Calculated properties

We ran DFT-LDA on a rutile cell of 8 TiO₂ formula units in which 2 Sc and 2 Ta occupy Ti sites (lowest arrangement found, stress-free, space group Imma, the ideal rutile cell's axes a ≤ b) (remark: the same calculation in r2SCAN+rVV10 missed its lab check; functionals disagree on whether it's polar; undoped rutile TiO2 comes out much too soft) and found that its soft-mode frequency along the a axis is 209 cm^-1, its soft phonon frequency for polarization along b is 209 cm^-1, its polar soft-mode frequency ωSM along c is 53 cm^-1, its soft-mode share of the a-axis lattice permittivity is 0.24, its proportion of the ionic dielectric response along b arising from the soft phonon is 0.24 and its fractional soft-mode contribution to ε_ion along c is 0.90.

When a Ga atom (bonded to 5 O; to 4 O without the defect; 3.33 Å from the defect) at an O vacancy holding one H (charge +1; as H on metal; the missing O was bonded to 4 In; nearest metals In at 2.0 Å, In at 2.3 Å, In at 2.4 Å, In at 2.4 Å and In at 3.4 Å) in a-In–Ga–Zn–O with cation ratio In:Ga:Zn = 3:1:2 is calculated with LAK on r²SCAN geometries (remark: such values missed their lab check; a learned potential made the glass; the structure isn't a minimum in HSE06; includes a lasting rearrangement of the glass; the sign means little, as η is near 1), the NQCC C_Q for Ga-71 is 22.9 MHz.